DFT results

PET-OMat-S (machine-learned potential) run on Al₄CoCdO₈ [F4̄3m, No. 216] finished: shear modulus (Hill average) = 76.32 GPa, Young's modulus (Hill average) = 200.3 GPa, elastic constant C11 = 238.7 GPa, elastic constant C12 = 147.2 GPa, elastic constant C44 = 107.5 GPa, Poisson's ratio (Hill average) = 0.312
PET-OMat-S (machine-learned potential) run on CuNi₂Pd₄Co [P4mm, No. 99] finished: shear modulus (Hill average) = 64.12 GPa, Young's modulus (Hill average) = 170.2 GPa, elastic constant C11 = 256.9 GPa, elastic constant C12 = 93.23 GPa, elastic constant C13 = 144.0 GPa, elastic constant C33 = 201.6 GPa
DFT (PBEsol) run on IrCs₂F₅ [P4/mmm, No. 123] finished: shear modulus (Hill average) = 11.51 GPa, Young's modulus (Hill average) = 29.77 GPa, elastic constant C11 = 30.33 GPa, elastic constant C12 = 11.78 GPa, elastic constant C13 = 14.72 GPa, elastic constant C33 = 103.9 GPa
MACE-MPA-0 (machine-learned potential) run on Ni₃Pd₅Fe₂ [C2/m, No. 12] finished: shear modulus (Hill average) = 66.37 GPa, Young's modulus (Hill average) = 176.3 GPa, Poisson's ratio (Hill average) = 0.328, longitudinal speed of sound in a polycrystal = 5.088 km/s, transverse speed of sound in a polycrystal = 2.572 km/s, elastic Debye temperature = 359.9 K
SevenNet-0 (machine-learned potential) run on Pb₂ZnMgP₄O₁₆ [C2/m, No. 12] finished: shear modulus (Hill average) = 36.61 GPa, Young's modulus (Hill average) = 90.94 GPa, Poisson's ratio (Hill average) = 0.242, longitudinal speed of sound in a polycrystal = 4.718 km/s, transverse speed of sound in a polycrystal = 2.752 km/s, elastic Debye temperature = 390.0 K
MACE-MPA-0+D3(BJ) (machine-learned potential) run on ZnCd₂Mg₃O₆ [P3m1, No. 156] finished: shear modulus (Hill average) = 25.79 GPa, Young's modulus (Hill average) = 71.74 GPa, elastic constant C11 = 149.2 GPa, elastic constant C12 = 86.14 GPa, elastic constant C13 = 86.57 GPa, elastic constant C33 = 168.1 GPa
PET-MAD-S 1.6 (machine-learned potential) run on Ir₂MoIn [P4/mmm, No. 123] finished: shear modulus (Hill average) = 102.0 GPa, Young's modulus (Hill average) = 262.9 GPa, elastic constant C11 = 364.9 GPa, elastic constant C12 = 111.3 GPa, elastic constant C13 = 141.1 GPa, elastic constant C33 = 352.5 GPa
PET-OMat-S (machine-learned potential) run on CuNi5Al2 [I4/mmm] finished: shear modulus (Hill average) = 83.34 GPa, Young's modulus (Hill average) = 216.3 GPa, elastic constant C11 = 304.3 GPa, elastic constant C12 = 74.18 GPa, elastic constant C13 = 153.7 GPa, elastic constant C33 = 232.4 GPa
MACE-MPA-0+D3(BJ) (machine-learned potential) run on CaHgPH [R-3m] finished: shear modulus (Hill average) = 34.67 GPa, Young's modulus (Hill average) = 85.10 GPa, elastic constant C11 = 105.9 GPa, elastic constant C12 = 45.54 GPa, elastic constant C13 = 21.77 GPa, elastic constant C33 = 86.25 GPa
PET-MAD-S 1.6 (machine-learned potential) run on ZnKP [P6̄m2, No. 187], keeping the RbZnP lattice finished: shear modulus (Hill average) = 23.63 GPa, Young's modulus (Hill average) = 56.97 GPa, elastic constant C11 = 110.5 GPa, elastic constant C12 = 27.02 GPa, elastic constant C13 = 2.23 GPa, elastic constant C33 = 44.31 GPa
PET-MAD-S 1.6+D3(BJ) (machine-learned potential) run on Bi₂Sb₂SeTe₅ [Cm, No. 8] finished: shear modulus (Hill average) = 16.63 GPa, Young's modulus (Hill average) = 42.25 GPa, Poisson's ratio (Hill average) = 0.270
PET-OMat-S (machine-learned potential) run on GaPt₂Hg₂ [C2/c, No. 15] finished: shear modulus (Hill average) = 23.90 GPa, Young's modulus (Hill average) = 64.51 GPa, energy relative to the Immm structure = 13.97 meV/atom, Poisson's ratio (Hill average) = 0.349, longitudinal speed of sound in a polycrystal = 2.675 km/s, transverse speed of sound in a polycrystal = 1.287 km/s
SevenNet-0 (machine-learned potential) run on ordered Ti₀.₇₅Hf₀.₂₅Mn [Fmmm, No. 69] finished: shear modulus (Hill average) = 35.07 GPa, Young's modulus (Hill average) = 98.60 GPa, Poisson's ratio (Hill average) = 0.406, longitudinal speed of sound in a polycrystal = 5.264 km/s, transverse speed of sound in a polycrystal = 2.099 km/s, elastic Debye temperature = 292.8 K
PET-OMat-S (machine-learned potential) run on Zr3Ti3Sn2Ge [P-62m] finished: shear modulus (Hill average) = 59.84 GPa, Young's modulus (Hill average) = 152.3 GPa, elastic constant C11 = 185.2 GPa, elastic constant C12 = 74.14 GPa, elastic constant C13 = 83.72 GPa, elastic constant C33 = 154.2 GPa
MACE-MPA-0 (machine-learned potential) run on AuNi₄Ti [F4̄3m, No. 216] finished: shear modulus (Hill average) = 77.93 GPa, Young's modulus (Hill average) = 206.4 GPa, elastic constant C11 = 287.2 GPa, elastic constant C12 = 150.5 GPa, elastic constant C44 = 85.07 GPa, Poisson's ratio (Hill average) = 0.325
PET-OMat-S (machine-learned potential) run on Sn₂CoCu₄Ag [Pmm2, No. 25] finished: shear modulus (Hill average) = 29.34 GPa, Young's modulus (Hill average) = 80.53 GPa, Poisson's ratio (Hill average) = 0.372, longitudinal speed of sound in a polycrystal = 3.974 km/s, transverse speed of sound in a polycrystal = 1.793 km/s, elastic Debye temperature = 244.2 K